Computed values

r2SCAN+rVV10 predicts that the Al(100)/Lu2Si2O7(110) interface has a shortest interatomic distance across the interface of 1.89 Å and an interface dipole barrier of 1.29 eV.
r2SCAN+rVV10 predicts that the ZnTe(100)/Si(100) interface has a shortest interatomic distance across the interface of 2.32 Å and an interface dipole barrier of -0.671 eV.
r2SCAN+rVV10 predicts that P63/mmc Nb4AlC3(0001) on P4/nmm Bi2OS2(001) has a shortest interatomic distance across the interface of 2.43 Å and an interface dipole barrier of 0.322 eV.
r2SCAN+rVV10 gives P63/mmc Mg(0001) on P63/mmc GaS(0001) a shortest interatomic distance across the interface of 2.96 Å and an interface dipole barrier of -0.187 eV.
r2SCAN+rVV10 gives the Ba2Nb5O9(001)/CuPN2(101) interface a shortest interatomic distance across the interface of 1.99 Å and an interface dipole barrier of -2.70 eV.
r2SCAN+rVV10 predicts that the CoPt(001)/WO3(001) interface has a shortest interatomic distance across the interface of 2.03 Å and an interface dipole barrier of -1.42 eV.
r2SCAN+rVV10 predicts that I41/amd Sn(100) on I4/mmm Sr4As2O(001), fit 2 has a shortest interatomic distance across the interface of 2.76 Å and an interface dipole barrier of 1.58 eV.
r2SCAN+rVV10 gives the ThSe(100)/Al4C3(0001) interface a shortest interatomic distance across the interface of 2.72 Å and an interface dipole barrier of -0.175 eV.
r2SCAN+rVV10 predicts that Pm-3m SrTl(110) on F-43m BP(110) has a shortest interatomic distance across the interface of 2.62 Å and an interface dipole barrier of -2.13 eV.
r2SCAN+rVV10 gives the Pt(111)/SiO2(001) (I-42d) interface, lattice match 4 a shortest interatomic distance across the interface of 2.01 Å.
r2SCAN+rVV10 predicts that the PtSb(10-11)/CaCl2(100) interface has a shortest interatomic distance across the interface of 2.53 Å and an interface dipole barrier of -0.852 eV.
r2SCAN+rVV10 predicts that the Nb5Se4(110)/SiO2(001) (I-42d) interface has a shortest interatomic distance across the interface of 1.99 Å and an interface dipole barrier of -2.43 eV.
r2SCAN+rVV10 gives the Ti(0001)/SiS2(100) interface, lattice match 3 a shortest interatomic distance across the interface of 2.29 Å and an interface dipole barrier of -0.419 eV.
r2SCAN+rVV10 predicts that the Pt3Te4(0001)/La4O4Se3(100) interface has a shortest interatomic distance across the interface of 3.17 Å and an interface dipole barrier of 0.670 eV.
r2SCAN+rVV10 predicts that Fm-3m Al(100) on P21/c La2Si2O7(100) has a shortest interatomic distance across the interface of 1.79 Å and an interface dipole barrier of 1.09 eV.
r2SCAN+rVV10 predicts that the Sr3SiO(010)/trigonal SiO2(10-11) interface, lattice match 3 has a shortest interatomic distance across the interface of 1.59 Å.
r2SCAN+rVV10 gives Pm-3m Ca3BiN(110) on Fd-3m C(110) a shortest interatomic distance across the interface of 2.59 Å.
r2SCAN+rVV10 predicts that the ScPt(110)/CaO(100) interface has a shortest interatomic distance across the interface of 2.19 Å and an interface dipole barrier of 2.45 eV.
r2SCAN+rVV10 gives the Li2S(111)/Si(111) interface, lattice match 2 a shortest interatomic distance across the interface of 2.23 Å.
r2SCAN+rVV10 predicts that the Pd(100)/K2Se3(010) interface has a shortest interatomic distance across the interface of 2.40 Å and an interface dipole barrier of 1.24 eV.
r2SCAN+rVV10 gives P6/mmm VB2(10-11) on R-3m RbErS2(10-14) a shortest interatomic distance across the interface of 2.04 Å and an interface dipole barrier of 1.82 eV.
r2SCAN+rVV10 predicts that the Pt(111)/Ca2Ga2O5(010) interface has a shortest interatomic distance across the interface of 1.96 Å and an interface dipole barrier of 0.769 eV.
r2SCAN+rVV10 predicts that the Sr(10-10)/Lu2Si2O7(110) interface has a shortest interatomic distance across the interface of 2.49 Å and an interface dipole barrier of 0.0504 eV.
r2SCAN+rVV10 predicts that Cmcm BaPd(111) on Fddd RuAl2(101) has a shortest interatomic distance across the interface of 2.48 Å and an interface dipole barrier of -2.13 eV.